Computed values

Formula & Symmetry & System & Method & Remark & Result \\
\hline
monoclinic Cu2UO2(AsO4)2 & No. 12 & - & r2SCAN+U & - & formation energy -1.80 eV per atom \\
RbSc(AsO4)F & Pna21 & - & r2SCAN shifted to the HSE06 gap & - & direct absorption onset at α = 1 μm⁻¹ 6.57 eV; calculated excess of the optical onset over the energy gap 0.28 eV; direct absorption onset at α = 10 μm⁻¹ 7.03 eV; linear absorption coefficient (direct transitions, 589 nm) 0.00 per μm; ideal solar cell efficiency for a 0.5 μm thick absorber with direct absorption only 0.0 % \\
Sc9HfZr2 & P4/mmm & - & r2SCAN & - & net spin moment 0.00 μ_B/atom \\
rhombohedral MnPd2Sn4 & No. 166 & - & r2SCAN & - & ρλ along the worst axis 37.0 ×10⁻¹⁶ Ω m² \\
tetragonal SrPt2Ge2 & No. 139 & - & r2SCAN & - & imaginary part of the interband dielectric function at 0.5 eV 59; imaginary part of the interband dielectric function at 0.75 eV 37; imaginary part of the interband dielectric function at 1 eV 25; imaginary part of the interband dielectric function at 1.25 eV 23; imaginary part of the interband dielectric function at 1.5 eV 19; imaginary part of the interband dielectric function at 2 eV 8.7 \\
orthorhombic SrAg2BSe4 & No. 23 & - & r2SCAN & - & ⟨q_Bader⟩(Ag) 0.31 e; ⟨q_Bader⟩(Sr) 1.54 e; ⟨q_Bader⟩(B) 0.86 e; ⟨q_Bader⟩(Se) -0.76 e \\
hexagonal Rb5PdAs2 & No. 194 & - & r2SCAN+rVV10 & - & 4p orbital population per Rb atom (occupied states) 6.0; E_F-referenced center of mass of the occupied Rb 4p partial DOS -12.63 eV; 4d orbital population per Pd atom (occupied states) 9.4; E_F-referenced center of mass of the occupied Pd 4d partial DOS -2.29 eV; 4s orbital population per As atom (occupied states) 1.8; E_F-referenced center of mass of the occupied As 4s partial DOS -9.61 eV \\
tetragonal Ba2Au4In2Ga & No. 139 & - & r2SCAN & - & density of states at the Fermi level 0.43 per eV per atom \\
SrInSi & P63/mmc & - & r2SCAN & - & formation energy -0.45 eV per atom \\
orthorhombic Cu2O(PO4) & No. 58 & - & HSE06 & - & calculated minimum direct band gap 1.57 eV \\
rhombohedral Mg2ZnNpO6 & No. 146 & - & r2SCAN & - & saturation magnetization 0.10 T \\
Ca5As8 & C2/m & - & r2SCAN+rVV10 & - & CBM effective mass 0.43 m0 \\
PaMnFeP2 & I-4m2 & - & r2SCAN & - & E_F-referenced center of mass of the occupied Fe 3d partial DOS -2.23 eV; 3p orbital population per P atom (occupied states) 3.4; E_F-referenced center of mass of the occupied P 3p partial DOS -5.17 eV \\
tetragonal Sr2Ga3Al4Sn & No. 115 & - & r2SCAN & - & imaginary part of the interband dielectric function at 3 eV 22; imaginary part of the interband dielectric function at 5 eV 4.6 \\
tetragonal La2NiRh4Sn3 & No. 115 & - & r2SCAN & - & local magnetic moment on Ni 0.56 μ_B \\
Cs2CrBr2Cl2 & Cmce & - & r2SCAN+U+rVV10 & - & ⟨q_Bader⟩(Cs) 0.85 e; ⟨q_Bader⟩(Cr) 1.33 e; ⟨q_Bader⟩(Br) -0.74 e; ⟨q_Bader⟩(Cl) -0.77 e \\
Ti8C3O3N & R-3m & - & r2SCAN & - & formation energy -1.85 eV per atom \\
CaLa3Ni8 & R3m & - & r2SCAN & - & 11 component of the elastic stiffness tensor in Voigt notation 153 GPa; 12 component of the elastic stiffness tensor in Voigt notation 87.1 GPa; 13 component of the elastic stiffness tensor in Voigt notation 82.7 GPa; 33 component of the elastic stiffness tensor in Voigt notation 157 GPa; 44 component of the elastic stiffness tensor in Voigt notation 28.8 GPa; 14 component of the elastic stiffness tensor in Voigt notation -4.2 GPa \\
tetragonal CePdIn5 & No. 123 & - & r2SCAN & - & 5s orbital population per In atom (occupied states) 1.1; E_F-referenced center of mass of the occupied In 5s partial DOS -5.62 eV; 5p orbital population per In atom (occupied states) 1.9; E_F-referenced center of mass of the occupied In 5p partial DOS -3.09 eV \\
tetragonal Mg4Pd5In & No. 123 & - & r2SCAN & - & zz component of the In electric-field-gradient tensor in its principal axis system -3.91 ×10²¹ V/m²; asymmetry parameter of the electric field gradient at In 0.00; magnitude of C_Q(In) 73.0 MHz; highest NQR transition frequency for In 12.2 MHz \\
tetragonal BaZn2In2 & No. 129 & - & r2SCAN & - & calculated VBM–CBM gap 0.00 eV \\
orthorhombic SrCu2Al3 & No. 63 & - & r2SCAN & - & bare plasma frequency ω_pl 3.15 eV; r.m.s. Fermi speed 5.95 ×10⁵ m/s; bulk resistivity × electron mean free path 32.4 ×10⁻¹⁶ Ω m²; ω_p,min 2.21 eV; maximum plasma frequency 3.64 eV; ρλ product along the best axis 25.2 ×10⁻¹⁶ Ω m² \\
orthorhombic Rb5I4Cl & No. 71 & - & r2SCAN+rVV10 shifted to the HSE06 gap & - & direct absorption onset at α = 1 μm⁻¹ 4.96 eV; calculated excess of the optical onset over the energy gap 0.06 eV; direct absorption onset at α = 10 μm⁻¹ 5.91 eV; linear absorption coefficient (direct transitions, 589 nm) 0.00 per μm; ideal solar cell efficiency for a 0.5 μm thick absorber with direct absorption only 0.0 % \\
cubic BaOs4Sb12 & No. 204 & - & r2SCAN & - & real part ε_1 of the complex permittivity for 633 nm light 26; imaginary part of the dielectric function at 633 nm 9.4 \\
hexagonal ZrAl2B6 & No. 191 & - & r2SCAN & - & real part ε_1 of the complex permittivity for 633 nm light 0.84; imaginary part of the dielectric function at 633 nm 14 \\
monoclinic BaRh2As2 & No. 15 & - & r2SCAN & - & mean Ba Bader volume 27.3 Å³; mean Rh Bader volume 20.6 Å³; mean As Bader volume 21.1 Å³ \\
tetragonal Li6MgO4 & No. 137 & - & r2SCAN with spin–orbit coupling & - & spin splitting ΔE_VB 0.00 meV; valence-band spin-splitting coefficient α 0.00 eV Å; SOC-induced conduction-band spin splitting 0.00 meV; conduction-band spin-splitting coefficient α 0.00 eV Å \\
orthorhombic NbAu & No. 67 & - & r2SCAN & metallic, and in good metals electrons carry most of the heat & electronic thermal conductivity κ_e at 300 K estimated using the Wiedemann-Franz law 47 W/(m·K); bulk/shear modulus ratio 5.39; longitudinal speed of sound 3.90 km/s; shear wave velocity 1.50 km/s; Debye velocity 1.71 km/s; T_D 195 K; minimum lattice thermal conductivity 0.57 W/(m·K) \\
rhombohedral BiCr3(BO3)4 & No. 155 & - & r2SCAN+U shifted to the HSE06 gap & - & n(0) 2.00; electronic part of the relative permittivity (ε_el) 4.00; real part of the complex refractive index at 589 nm 2.04; Δn(λ → ∞) 0.082; birefringence at 589 nm 0.088; constringence 32 \\
MnB4 & Pnnm & - & r2SCAN & - & mean Mn Bader volume 7.9 Å³; mean B Bader volume 7.0 Å³ \\
orthorhombic Ti4MoNi3 & No. 47 & - & r2SCAN & - & zz component of the Mo electric-field-gradient tensor in its principal axis system -9.08 ×10²¹ V/m²; asymmetry parameter of the electric field gradient at Mo 0.38; magnitude of C_Q(Mo) 4.83 MHz; highest NQR transition frequency for Mo 1.41 MHz \\
triclinic potassium trifluorostannate(II) & No. 2 & Sn-119 Mossbauer data & r2SCAN & - & ⟨δ⟩ relative to CaSnO3 or SnO2 3.01 mm/s \\